First-principles data

IrPd<sub>2</sub>B (Pnma) by DFT (r2SCAN) => bulk modulus B 232 GPa